Computed values

According to r2SCAN+rVV10, RbBiS2 (R-3m, #166) (at 300 K) has an a-axis lattice thermal conductivity of 1.8 W/m·K, a κL,b of 1.8 W/m·K and a κL along c of 1.4 W/m·K. At the r2SCAN+U level, La2MnO6 (C2/c) (at 600 K) shows an a-axis lattice thermal conductivity of 1.3 W/m·K, a κL,b of 1.8 W/m·K and a κL along c of 2.0 W/m·K. At the r2SCAN level, K3Tb(PO4)2 (P21/m, #11) (at 600 K) shows a lattice component of thermal conductivity (κl) of 0.89 W/m·K, a κ_lat without phonon-isotope scattering of 0.89 W/m·K, a κph with boundary scattering for 100 nm grains of 0.85 W/m·K, a thermal diffusivity of the lattice of 0.33 mm²/s, a volumetric heat capacity at constant volume of 2.66 MJ/(m³ K) and a specific-heat-weighted anharmonic phonon linewidth in percent of frequency of 7.8. According to r2SCAN+rVV10, BiS2 (bismuth disulfide) (C2/m, #12) (at 300 K) has a lattice component of thermal conductivity (κl) of 1.6 W/m·K, a κ_lat without phonon-isotope scattering of 1.6 W/m·K, a κph with boundary scattering for 100 nm grains of 1.2 W/m·K, a thermal diffusivity of the lattice of 1.0 mm²/s, a volumetric heat capacity at constant volume of 1.60 MJ/(m³ K) and a specific-heat-weighted anharmonic phonon linewidth in percent of frequency of 4.3. According to r2SCAN+U, VMoF6 (R-3, #148) (at 300 K) has an a-axis lattice thermal conductivity of 8.5 W/m·K, a κL,b of 8.5 W/m·K and a κL along c of 12 W/m·K. According to r2SCAN, Y6RhO12 (R-3, #148) (at 600 K) has a lattice component of thermal conductivity (κl) of 2.3 W/m·K, a κ_lat without phonon-isotope scattering of 2.3 W/m·K, a κph with boundary scattering for 100 nm grains of 2.0 W/m·K, a thermal diffusivity of the lattice of 0.81 mm²/s, a volumetric heat capacity at constant volume of 2.90 MJ/(m³ K) and a specific-heat-weighted anharmonic phonon linewidth in percent of frequency of 5.6. According to r2SCAN+rVV10, Sr3Bi2Te2S4 (R-3m) (at 600 K) has an a-axis lattice thermal conductivity of 1.5 W/m·K and a κL,b of 1.5 W/m·K. According to r2SCAN+rVV10, AgCuZnSiTe4 (I-4, #82) (at 300 K) has an a-axis lattice thermal conductivity of 3.0 W/m·K, a κL,b of 3.0 W/m·K and a κL along c of 2.3 W/m·K. At the r2SCAN level, SrGa4S7 (Pmn21, #31) (at 300 K) shows an a-axis lattice thermal conductivity of 0.72 W/m·K, a κL,b of 1.3 W/m·K and a κL along c of 1.1 W/m·K. At the r2SCAN level, Ag2Ga2TeS3 (C2, #5) (at 300 K) shows an a-axis lattice thermal conductivity of 0.67 W/m·K, a κL,b of 0.57 W/m·K and a κL along c of 0.70 W/m·K. At the r2SCAN level, BaSrZn2F8 (I-4, #82) (at 300 K) shows a lattice component of thermal conductivity (κl) of 1.2 W/m·K, a κ_lat without phonon-isotope scattering of 1.2 W/m·K, a κph with boundary scattering for 100 nm grains of 1.1 W/m·K, a thermal diffusivity of the lattice of 0.51 mm²/s, a volumetric heat capacity at constant volume of 2.38 MJ/(m³ K) and a specific-heat-weighted anharmonic phonon linewidth in percent of frequency of 7.8. According to r2SCAN+U, Ca2TaMoO6 (P21/c, #14) (at 600 K) has an a-axis lattice thermal conductivity of 3.4 W/m·K, a κL,b of 3.2 W/m·K and a κL along c of 3.4 W/m·K. At the r2SCAN level, Al6(BO3)5F3 (P63/m, #176) (at 600 K) shows an a-axis lattice thermal conductivity of 5.3 W/m·K, a κL,b of 5.3 W/m·K and a κL along c of 11 W/m·K. At the r2SCAN level, CuPtWO6 (Pc, #7) (at 600 K) shows an a-axis lattice thermal conductivity of 3.9 W/m·K, a κL,b of 3.6 W/m·K and a κL along c of 4.7 W/m·K. At the r2SCAN level, ilmenite cadmium titanium oxide (at 600 K) shows a lattice component of thermal conductivity (κl) of 3.2 W/m·K, a κ_lat without phonon-isotope scattering of 3.3 W/m·K, a κph with boundary scattering for 100 nm grains of 2.5 W/m·K, a thermal diffusivity of the lattice of 0.99 mm²/s, a volumetric heat capacity at constant volume of 3.27 MJ/(m³ K) and a specific-heat-weighted anharmonic phonon linewidth in percent of frequency of 6.5. At the r2SCAN level, Mg3BN3 (magnesium boron nitride) (P4/mmm, #123) (at 300 K) shows a lattice component of thermal conductivity (κl) of 16 W/m·K, a κ_lat without phonon-isotope scattering of 16 W/m·K, a κph with boundary scattering for 100 nm grains of 11 W/m·K, a thermal diffusivity of the lattice of 5.7 mm²/s, a volumetric heat capacity at constant volume of 2.72 MJ/(m³ K) and a specific-heat-weighted anharmonic phonon linewidth in percent of frequency of 2.1. According to r2SCAN, CuAl2Si2O7F2 (Pnma, #62) (at 600 K) has a lattice component of thermal conductivity (κl) of 6.3 W/m·K, a κ_lat without phonon-isotope scattering of 6.4 W/m·K, a κph with boundary scattering for 100 nm grains of 4.7 W/m·K, a thermal diffusivity of the lattice of 1.8 mm²/s, a volumetric heat capacity at constant volume of 3.42 MJ/(m³ K) and a specific-heat-weighted anharmonic phonon linewidth in percent of frequency of 1.9. At the r2SCAN level, BaMo2TeO9 (P21) (at 300 K) shows a lattice component of thermal conductivity (κl) of 1.0 W/m·K, a κ_lat without phonon-isotope scattering of 1.0 W/m·K, a κph with boundary scattering for 100 nm grains of 0.93 W/m·K, a thermal diffusivity of the lattice of 0.46 mm²/s, a volumetric heat capacity at constant volume of 2.20 MJ/(m³ K) and a specific-heat-weighted anharmonic phonon linewidth in percent of frequency of 3.8. According to r2SCAN+rVV10, KBa4Bi3O (I4/mcm) (at 300 K) has a lattice component of thermal conductivity (κl) of 1.0 W/m·K, a κ_lat without phonon-isotope scattering of 1.0 W/m·K, a κph with boundary scattering for 100 nm grains of 0.74 W/m·K, a thermal diffusivity of the lattice of 0.94 mm²/s, a volumetric heat capacity at constant volume of 1.08 MJ/(m³ K) and a specific-heat-weighted anharmonic phonon linewidth in percent of frequency of 1.7. At the r2SCAN+rVV10 level, SrCaMgSbAs (Cmc21, #36) (at 300 K) shows a lattice component of thermal conductivity (κl) of 2.3 W/m·K, a κ_lat without phonon-isotope scattering of 2.4 W/m·K, a κph with boundary scattering for 100 nm grains of 1.7 W/m·K, a thermal diffusivity of the lattice of 1.7 mm²/s, a volumetric heat capacity at constant volume of 1.38 MJ/(m³ K) and a specific-heat-weighted anharmonic phonon linewidth in percent of frequency of 1.4. According to r2SCAN, hexagonal zirconium monoxide (at 300 K) (remark: metallic, and in good metals electrons carry most of the heat; the lattice part leaves out scattering by electrons, so may be too high) has a lattice component of thermal conductivity (κl) of 36 W/m·K, a κ_lat without phonon-isotope scattering of 41 W/m·K, a κph with boundary scattering for 100 nm grains of 19 W/m·K, a thermal diffusivity of the lattice of 14 mm²/s, a volumetric heat capacity at constant volume of 2.58 MJ/(m³ K) and a specific-heat-weighted anharmonic phonon linewidth in percent of frequency of 0.39. At the r2SCAN level, SrCa2WN4 (Pbca) (at 600 K) shows an a-axis lattice thermal conductivity of 1.4 W/m·K, a κL,b of 1.1 W/m·K and a κL along c of 1.4 W/m·K. According to r2SCAN, ZnSiN2 (zinc silicon nitride) (I-42d, #122) (at 300 K) has a lattice component of thermal conductivity (κl) of 54 W/m·K, a κ_lat without phonon-isotope scattering of 57 W/m·K, a κph with boundary scattering for 100 nm grains of 13 W/m·K, a thermal diffusivity of the lattice of 21 mm²/s, a volumetric heat capacity at constant volume of 2.55 MJ/(m³ K) and a specific-heat-weighted anharmonic phonon linewidth in percent of frequency of 0.70. At the r2SCAN level, CsNbO3 (caesium niobate) (P21/c, #14) (at 600 K) shows a lattice component of thermal conductivity (κl) of 0.67 W/m·K, a κ_lat without phonon-isotope scattering of 0.67 W/m·K, a κph with boundary scattering for 100 nm grains of 0.66 W/m·K, a thermal diffusivity of the lattice of 0.33 mm²/s, a volumetric heat capacity at constant volume of 2.04 MJ/(m³ K) and a specific-heat-weighted anharmonic phonon linewidth in percent of frequency of 7.5. At the r2SCAN level, Ba2Lu2O5 (Ima2) (at 300 K) shows a lattice component of thermal conductivity (κl) of 2.5 W/m·K, a κ_lat without phonon-isotope scattering of 2.5 W/m·K, a κph with boundary scattering for 100 nm grains of 1.8 W/m·K, a thermal diffusivity of the lattice of 1.3 mm²/s, a volumetric heat capacity at constant volume of 2.01 MJ/(m³ K) and a specific-heat-weighted anharmonic phonon linewidth in percent of frequency of 3.4. According to r2SCAN, Y2O3 (yttrium(III) oxide) (R-3c, #167) (at 600 K) has a lattice component of thermal conductivity (κl) of 6.1 W/m·K, a κ_lat without phonon-isotope scattering of 6.1 W/m·K, a κph with boundary scattering for 100 nm grains of 4.2 W/m·K, a thermal diffusivity of the lattice of 2.3 mm²/s, a volumetric heat capacity at constant volume of 2.69 MJ/(m³ K) and a specific-heat-weighted anharmonic phonon linewidth in percent of frequency of 3.6. According to r2SCAN+U, Fe3Ge2O8 (P21/c, #14) (at 300 K) has a lattice component of thermal conductivity (κl) of 6.8 W/m·K, a κ_lat without phonon-isotope scattering of 6.9 W/m·K, a κph with boundary scattering for 100 nm grains of 4.1 W/m·K, a thermal diffusivity of the lattice of 2.5 mm²/s, a volumetric heat capacity at constant volume of 2.76 MJ/(m³ K) and a specific-heat-weighted anharmonic phonon linewidth in percent of frequency of 1.6. At the r2SCAN level, La3NS3 (Pnma, #62) (at 600 K) shows a lattice component of thermal conductivity (κl) of 1.1 W/m·K, a κ_lat without phonon-isotope scattering of 1.1 W/m·K, a κph with boundary scattering for 100 nm grains of 0.99 W/m·K, a thermal diffusivity of the lattice of 0.68 mm²/s, a volumetric heat capacity at constant volume of 1.66 MJ/(m³ K) and a specific-heat-weighted anharmonic phonon linewidth in percent of frequency of 4.3. At the r2SCAN+rVV10 level, TmOI (thulium oxyiodide) (P4/nmm, #129) (at 600 K) shows a lattice component of thermal conductivity (κl) of 2.9 W/m·K, a κ_lat without phonon-isotope scattering of 2.9 W/m·K, a κph with boundary scattering for 100 nm grains of 2.4 W/m·K, a thermal diffusivity of the lattice of 1.6 mm²/s, a volumetric heat capacity at constant volume of 1.76 MJ/(m³ K) and a specific-heat-weighted anharmonic phonon linewidth in percent of frequency of 3.8. According to r2SCAN, Zn3Ga2Se6 (R3) (at 300 K) has a lattice component of thermal conductivity (κl) of 6.0 W/m·K, a κ_lat without phonon-isotope scattering of 6.1 W/m·K, a κph with boundary scattering for 100 nm grains of 2.7 W/m·K, a thermal diffusivity of the lattice of 3.7 mm²/s, a volumetric heat capacity at constant volume of 1.64 MJ/(m³ K) and a specific-heat-weighted anharmonic phonon linewidth in percent of frequency of 1.3. At the r2SCAN+rVV10 level, Ba3YInS6 (R-3c, #167) (at 300 K) shows a lattice component of thermal conductivity (κl) of 2.0 W/m·K, a κ_lat without phonon-isotope scattering of 2.0 W/m·K, a κph with boundary scattering for 100 nm grains of 1.4 W/m·K, a thermal diffusivity of the lattice of 1.4 mm²/s, a volumetric heat capacity at constant volume of 1.47 MJ/(m³ K) and a specific-heat-weighted anharmonic phonon linewidth in percent of frequency of 2.7. According to r2SCAN, Ag2MnSnS4 (Pmn21) (at 300 K) has a lattice component of thermal conductivity (κl) of 1.0 W/m·K, a κ_lat without phonon-isotope scattering of 1.0 W/m·K, a κph with boundary scattering for 100 nm grains of 0.73 W/m·K, a thermal diffusivity of the lattice of 0.61 mm²/s, a volumetric heat capacity at constant volume of 1.63 MJ/(m³ K) and a specific-heat-weighted anharmonic phonon linewidth in percent of frequency of 3.7.